DFT results

According to rev-vdW-DF2, cyclo[CH2CH2CH2CH2CH] adsorbed on Si-terminated Mo3Si(110) (remark: this method missed its lab check) has an E_form using CH₄ gas and H₂ gas as references of 3.19 eV.

At the one-shot HSE06 on r2SCAN+rVV10 orbitals and geometries level, a free-standing (010) film of 6 cation layers cut from monoclinic (P21/c) HfO2 (with 2 HCl taken up on each face per 26 Å² cell) (remark: this method missed its lab check; sensitive to the arrangement of H; the k-mesh can miss a band edge) shows an ionisation potential from the bulk valence band maximum averaged over the two faces of 9.18 eV.

At the optB88-vdW//rev-vdW-DF2 level, the reaction MoH2(EtCp)2* → MoH2(cyclo[C(CHCH3)CHCHCHCH])(EtCp)* + H* on Mo(110) (remark: the same calculation in rev-vdW-DF2 missed its lab check; it probably has a faster way to split) shows an energy barrier for the surface reaction from the adsorbed initial state of 0.35 eV and an E_a,app (from the gas-phase reactant) of -4.24 eV.

At the r2SCAN with spin–orbit coupling level, Li2PtGa in F-43m (remark: not checked against measurements) shows a dimensionless electron–phonon coupling λ_el-ph of 0.425, an electron–phonon transport coupling parameter of 0.434 and an ω_log of 13.3 meV.

At the ωB97M-V/C-PCM//B3LYP-D4 level, water-induced Si-C bond scission in the Si(OH)₃-CH₂SiH₃ cluster model of SiC or SiCO in aqueous solution (1 further explicit water, in pure water, an alternative to the lowest path found, dissociative path) (remark: this method missed its lab check; rough, as a constrained structure stands in for a saddle) shows a Gibbs free energy barrier at 25 °C (largest rise from the reactants or any preceding minimum) of 223.1 kJ/mol.

At the rev-vdW-DF2 level, the band of the scissor of SiH2 bonded to C and Ge (one mode per cell) at the reacting site after the step SiH3CH3(g) → SiH2CH3* + H* (at the two atoms of one dimer (bare Ge and bare Ge)) on Si(001)-2×1 with adsorbed H on all spectator sites (cell area 2.4 nm²) (remark: not checked against measurements; the product may have lower forms) shows an I_IR per cell (E ⊥ surface) of 3.7 km/mol.

At the harmonic transition-state theory on r2SCAN+rVV10//rev-vdW-DF2 level, the reaction Al(CH3)3* + RuF5* → Al(CH3)3F* + RuF4* on Ru(0001) (remark: the same calculation in rev-vdW-DF2 missed its lab check on barriers; a bond is so stretched that an adsorbate may be little more than its pieces; a pose with a barely broken bond is lower; a lower path, on which other bonds change too, may exist; no saddle, as the path falls straight to the products; further bonds break past the saddle) shows a lg(k_rev/s⁻¹) at 300 °C, site-normalised, unit coverages of -6.8.

According to rev-vdW-DF2, outward diffusion of B at the Pt(111) surface (2.1 B atoms/nm², from its most stable site 2.15 to 4.3 Å deep to that up to 2.15 Å deep) (remark: not checked against measurements) has an E_a (overall, without ZPE) of 1.34 eV, a barrier zero-point correction ΔZPE of -0.01 eV and a frequency factor at 300 °C of 7.2e+12 s⁻¹.

At the detailed balance with unit sticking on r2SCAN+rVV10//rev-vdW-DF2 level, Ir(EtCp)(cod) adsorbed on Al/Ir-terminated IrAl(110) (cod: 1,5-cyclooctadiene) (remark: the same calculation in rev-vdW-DF2 missed its lab check on binding energies) shows a base-10 logarithm of the desorption rate constant in s⁻¹ at 200 °C of 6.0, a base-10 logarithm of the desorption rate constant in s⁻¹ at 300 °C of 8.0 and a base-10 logarithm of the desorption rate constant in s⁻¹ at 400 °C of 9.5.

According to r2SCAN with HSE06 band edges + a polaron self-interaction correction, a magnesium atom occupying a scandium lattice site (Mg_Sc) in Al₇ScN₈ in Cm (alloy with ordered site occupancies, growth conditions best suited to forming the defect, μ_Mg − μ_Mg(elemental) = -0.85 eV, μ_Sc − μ_Sc(elemental) = -3.33 eV) (remark: the host itself is unstable; the chemical potentials are unsure; not checked against measurements) has an E_f(q = 0, E_F = E_VBM) of 0.88 eV.

According to r²SCAN, an O atom (bonded to 2 Ga and 1 Zn; 3.98 Å from the defect) at an O vacancy (charge 0; the missing O was bonded to 2 In, 1 Ga and 1 Zn; nearest metals Ga at 2.0 Å, Zn at 2.5 Å, In at 2.6 Å, In at 2.9 Å and Zn at 3.3 Å) in low-density non-crystalline InGaZnO₄ (mass density 4.75 g/cm³) (remark: not checked against measurements; a learned potential made the glass; with the core hole its sign may differ) has an O 1s BE shift (initial state only) vs. mean O BE of the defect-free film of -0.10 eV and an initial-state contribution to the O 1s binding energy shift, referenced to the same atom with no defect present of -0.23 eV.

According to B2GP-PLYP-D3(BJ)//ωB97X-D3(BJ), gaseous Si(NH2)2 (name: diamidosilicon) (remark: not checked against measurements) has an IP_vert of 8.71 eV and an ionization energy (adiabatic) of 8.13 eV.

At the rev-vdW-DF2 level, B(OEt)3 adsorbed on bare Cu(111) (coverage 0.67 per nm², intact) (remark: the same calculation in r2SCAN+rVV10 missed its lab check) shows an adsorption energy (negative if bound) of -0.83 eV.

According to HSE, a-InGaZnO (In:Ga:Zn = 2:3:1) with one O atom replaced by F (O site, original bond lengths 1.87 Å (Ga), 2.12 Å (In), 2.14 Å (In), Fermi energy at the CBM, relative to ½F₂ and ½O₂) (remark: a learned potential made the glass; not checked against measurements; one site in one model; includes a lasting rearrangement of the glass) has a defect formation energy E^f[X^q] for q = -1 of -0.58 eV.

According to r2SCAN+rVV10, the ligand transfer F* + AlCl(CH3)2 → Cl* + AlF(CH3)2, which hands Cl to a top Si atom (originally bonded to 3 O and 1 F) on α-cristobalite SiO₂(101) with 4.9 × 10¹⁴ F atoms per cm² (1.63 nm² surface cell) (remark: the saddle covers only part of the step) has a transition-state Bader charge of the reacting Si atom of 3.32 e, a transition-state Bader charge of the reacting F atom of -0.92 e, a transition-state Bader charge of the reacting Al atom of 2.42 e and a transition-state Bader charge of the reacting Cl atom of -0.78 e.

At the LAK with a full core hole on r2SCAN geometries level, an O atom (neighbours Zn at 1.95 Å (which has 5 O), Zn at 1.96 Å (4 O), Zn at 1.97 Å (5 O), Zn at 1.97 Å (4 O)) in In-Zn-O in the amorphous phase (In:Zn at. ratio 1:3) (quenched structure 2, no defects, broadening of 1 eV, energy axis shifted so the ZnO peak matches experiment) (remark: such values missed their lab check; a learned potential made the glass) shows a X-ray absorption onset E_onset at the O K edge (0.25 Mb criterion) of 532.15 eV, a center of gravity of the O K-edge absorption from 528 to 548 eV of 538.69 eV, an energy of the 1st of 3 peaks in the oxygen K-edge X-ray absorption spectrum of 534.8 eV, an O K-edge NEXAFS peak energy (2nd peak out of 3) of 537.3 eV and an oxygen K-edge NEXAFS peak position (3rd peak out of 3) of 543.6 eV.

At the optB88-vdW//rev-vdW-DF2 level, CF₃C(O)₂CHC(CF₃)O on Rh(211) (remark: the same calculation in rev-vdW-DF2 missed its lab check) shows a formation energy w.r.t. H₂O(g) + CH₄(g) + HF(g) + H₂(g) of 8.60 eV.

At the harmonic transition-state theory on optB88-vdW//rev-vdW-DF2 level, splitting of chemisorbed SiBr₄ into adsorbed SiBr₃ and a bromine adatom on Si-terminated C54-type TiSi₂(111) (remark: the same calculation in rev-vdW-DF2 missed its lab check on barriers) shows a log₁₀ of the forward rate constant k_f (s⁻¹) at 200 °C of 8.5, a log₁₀ of the forward rate constant k_f (s⁻¹) at 300 °C of 9.3, a log₁₀ of the forward rate constant k_f (s⁻¹) at 400 °C of 9.8, a lg(k_rev/s⁻¹) at 300 °C, site-normalised, unit coverages of 0.0 and a base-10 logarithm of the reactive sticking coefficient at 300 °C of -2.5.

According to PBE0-D3(BJ)/SMD//B3LYP-D4, the oxidation of the Ge–Si linkage in the SiGe model compound Ge(OH)₃–SiH₃ with AcOOH in H2O (microsolvated by 3 additional H2O, c(etchant) = 1 mol/L, oxidation in multiple steps) (remark: this method missed its lab check) has a Gibbs energy of the fourth transition state relative to the separated reactants (Ge-O forms, O-O breaks and H transfer, 25 °C) of 36.9 kJ/mol and a G(product complex) − G(separated reactants) at 25 °C of -415.8 kJ/mol.

According to transition-state theory on optB88-vdW//r2SCAN+rVV10 (no better than guessing on published processes), the initial uptake of bis(ethylcyclopentadienyl)ruthenium after the inhibitor pentanenitrile (100 Pa; a full layer wherever it stays) on bare Ru(0001) versus methylated amorphous SiO₂ (a model of SiOCH), with 2.8 Si-CH₃ and 1.4 OH per nm² (precursor supplied at 10 Pa) (remark: r2SCAN+rVV10 missed its lab check on sticking probabilities; first steps on ideal surfaces, not a film's selectivity; one patch of a glass that a learned potential made; the slab may have a lower form; this approach missed its lab check on selectivity; uptake on Ru(0001) is rough; uptake on SiOCH may be too high) has a log10 of the uptake selectivity for Ru(0001) over SiOCH (ratio of rates) at 350 °C of 12.4.

According to PBE0-D3(BJ)/SMD//B3LYP-D4, the aqueous cleavage of the Ge-F bond of [GeF4-F]⁻ by water (3 further explicit waters, in pure water, associative path) (remark: this method missed its lab check) has a Gibbs free energy barrier at 25 °C (largest rise from the reactants or any preceding minimum) of 55.0 kJ/mol and a decadic logarithm of the Eyring–Polanyi rate per bond in s⁻¹ at 25 °C in neat water of 3.2.

According to PBEsol on HSE06 geometries, a calcium atom occupying an indium lattice site (Ca_In) in cubic indium sesquioxide (charge +1, spin 1, on the In site with 6 O at a mean 2.18 Å, about Ci symmetry, nucleus: O with 4 In at 2.12 to 2.25 Å, 2.73 Å from the atom with the most spin, mean of 2 alike) (remark: a lower, rearranged state exists) has a ¹⁷O A_iso of -1.72 MHz, a ¹⁷O dipolar hyperfine coupling T (A∥ = a_iso + 2T) of -8.53 MHz, a nuclear quadrupole coupling constant of ¹⁷O of -2.37 MHz and an integrated spin magnetization in the atom's Voronoi volume of 0.106 electrons.

At the r2SCAN (VASP) level, thallium on a gallium site at an antiphase domain boundary lying on (110) in gallium(III) arsenide in F4̄3m (after shear displacement parallel to the boundary plane, starting from the ideal structure, defect charge q = 0) shows a defect relaxation volume away from the fault, in the bulk-like region of 12.9 Å³.

At the DFT-LDA level, Gd-doped polar orthorhombic HfO₂ (Pca2₁) with Gd on 6.25% of cation sites and charge-compensating vacancies on 1.56% of O sites (coherently strained (111) film, +3% biaxial, disorder represented by one Hf₃₀Gd₂O₆₃ quasirandom cell, single ferroelectric domain, 1-axis long, 3-axis parallel to the fluorite-referenced polarization) (remark: not checked against measurements) shows a piezoelectric tensor component e31 of -2.79 C/m², a piezoelectric tensor component e32 of -2.10 C/m², a piezoelectric tensor component e15 of -0.44 C/m² and a piezoelectric tensor component e24 of 0.76 C/m².